Simulation summary

At the PET-MAD-S 1.6 (machine-learned potential) level, a Se-for-S substitution (Se_{S}) (next to 3 Ti) in Mo1 S4 Ti1 in P-6m2 (1 in 16) (remark: doubtful: it includes the strain energy of another functional's geometry) shows a substitution energy of 0.4 eV.

According to PBE, a Zr-for-Sc substitution (Zr_{Sc}) in Mo4 Sc1 Ta1 in F-43m (1 in 4) has a substitution energy of -0.2 eV.

At the LDA level, a Bi-for-Si substitution (Bi_{Si}) in ordered Ge0.875Si0.125 in P3m1 (1 in 4) (remark: doubtful) shows a substitution energy of 1.0 eV.

At the PBEsol level, Zn substituting for Mg in MgGaAlO4 in Imma (1 in 4) shows a substitution energy of 2.5 eV.

At the WC level, Ge substituting for Sb in CsHgSb in P63/mmc (1 in 8) shows a substitution energy of 1.0 eV.

At the PBE+D3(BJ) level, a Ga-for-W substitution (Ga_{W}) (site 1 of 4) in ordered WS0.25Se1.75 in P3m1 (1 in 12) shows a substitution energy of 3.6 eV.

At the LDA level, N substituting for S (site 3 of 8) in ZrSnS4 in P3m1 (1 in 24) (remark: doubtful: it includes the strain energy of another functional's geometry) shows a substitution energy of 2.7 eV.

According to PBE+D3(BJ), P substituting for S (site 1 of 3) in W4Se5S3 in Cm (1 in 6) has a substitution energy of 1.8 eV.

According to PET-OMat-S (machine-learned potential), an Al-for-Pb substitution (Al_{Pb}) in alpha-PbO in P4/nmm (1 in 16) (remark: doubtful: it includes the strain energy of another functional's geometry) has a substitution energy of -2.4 eV.

According to PBE, an As-for-S substitution (As_{S}) in Cu2 H2 O1 S1 in Pm (under +0.8% of biaxial strain in the (001) plane (on the ordered crystal's own axes), 1 in 4) has a substitution energy of 0.8 eV.

According to LDA, a Cd-for-Al substitution (Cd_{Al}) (next to 2 As and 2 P) in ordered Al0.5In0.25Ga0.25P0.75As0.25 in Cm (1 in 12) (remark: doubtful: it includes the strain energy of another functional's geometry) has a substitution energy of 2.0 eV.

At the MACE-MPA-0 (machine-learned potential) level, a Mn-for-Cr substitution (Mn_{Cr}) in Cr1 Nb1 P1 in Pnma (1 in 8) shows a substitution energy of -0.4 eV.

According to MACE-MPA-0 (machine-learned potential), an O-for-N substitution (O_{N}) in C1 N1 Ti2 in I41/amd (1 in 8) has a substitution energy of -1.9 eV.

At the PBE level, a B-for-C substitution (B_{C}) (site 1 of 6) in C6 Si5 Sn1 in P3m1 (1 in 18) shows a substitution energy of 1.8 eV.

According to r2SCAN+D3(BJ)-ATM, an As-for-Se substitution (As_{Se}) in Hg1 Se1 in R3m (under -1.2% of biaxial strain in the (111) plane, 1 in 16) has a substitution energy of 1.2 eV.

According to r2SCAN, a Pb-for-Al substitution (Pb_{Al}) (site 2 of 3) in ordered Ga0.4Al0.6P0.8As0.2 in Cm (1 in 9) (remark: doubtful: it includes the strain energy of another functional's geometry) has a substitution energy of 2.7 eV.

At the revPBE level, a Sn-for-B substitution (Sn_{B}) in As3 B1 In2 in P3m1 (under +3% of biaxial strain in the (0001) plane (on the ordered crystal's own axes), 1 in 4) (remark: doubtful: it includes the strain energy of another functional's geometry) shows a substitution energy of -2.4 eV.

At the PET-OMat-S (machine-learned potential) level, a Pt-for-Li substitution (Pt_{Li}) in Li1 O6 Sb1 Zn3 in R-3c (1 in 4) shows a substitution energy of 5.9 eV.

According to PET-OMat-S+D3(BJ) (machine-learned potential), a Ti-for-Bi substitution (Ti_{Bi}) in Bi1 Sb1 Te3 in R3m (1 in 7) has a substitution energy of -0.9 eV.

According to SevenNet-0 (machine-learned potential), an In-for-Pt substitution (In_{Pt}) (next to 3 S, 1 Se and 2 Te) in Pt3 S3 Se2 Te1 in Cm (1 in 9) (remark: doubtful: it includes the strain energy of another functional's geometry) has a substitution energy of -0.2 eV.

At the PET-OMAD-S (machine-learned potential) level, a Nb-for-Mo substitution (Nb_{Mo}) in ordered W0.5Mo0.5O3 in P4mm (1 in 4) shows a substitution energy of -1.0 eV.

At the LDA level, a S-for-O substitution (S_{O}) in Mg1 O6 Re1 Sr2 in Fm-3m (1 in 24) (remark: doubtful: it includes the strain energy of another functional's geometry) shows a substitution energy of 4.6 eV.

According to PBEsol+D3(BJ), a Zn-for-Ga substitution (Zn_{Ga}) (site 1 of 2) in As3 Ga2 In1 in P21 (1 in 8) (remark: doubtful: it includes the strain energy of another functional's geometry) has a substitution energy of 0.9 eV.

According to PBE+D3(BJ), Ge substituting for Al (site 3 of 3) in Tl3Al3Se5Te in Cm (1 in 9) has a substitution energy of 1.3 eV.

According to SevenNet-0 (machine-learned potential), a F-for-O substitution (F_{O}) (next to 2 Hf and 1 Sn) in Hf1 O4 Sn1 in Cmmm (1 in 16) has a substitution energy of 0.4 eV.

At the PBE+D3(BJ) level, a Cd-for-Ga substitution (Cd_{Ga}) in zinc blende GaSb (1 in 16) (remark: doubtful: it includes the strain energy of another functional's geometry) shows a substitution energy of 0.6 eV.

At the optB88-vdW level, Al substituting for Ge in CaHgGeSe3 in P-6 (1 in 6) (remark: doubtful: it includes the strain energy of another functional's geometry) shows a substitution energy of -1.8 eV.

At the PBEsol level, an As-for-Te substitution (As_{Te}) (next to 4 Zn) in Mg1 Te3 Zn2 in P3m1 (1 in 12) shows a substitution energy of 1.3 eV.

According to optB88-vdW, a Ca-for-Sc substitution (Ca_{Sc}) (site 1 of 2) in ordered Sc0.6In0.4N in C2/m (1 in 9) (remark: doubtful: it includes the strain energy of another functional's geometry) has a substitution energy of 2.6 eV.

At the SevenNet-l3i5 (machine-learned potential) level, a Hg-for-Al substitution (Hg_{Al}) in Al1 Ga1 In1 P3 in P3m1 (1 in 4) shows a substitution energy of 1.8 eV.

According to PBE, Bi substituting for Ta in TaNb2C3 in Immm (under +2% of biaxial strain in the (001) plane ({110} on the underlying cubic axes), 1 in 5) (remark: doubtful: it includes the strain energy of another functional's geometry) has a substitution energy of 7.2 eV.

According to PBEsol, Al substituting for Si (next to 2 Ge and 2 Si) in SiGe in I-4m2 (1 in 15) has a substitution energy of 0.6 eV.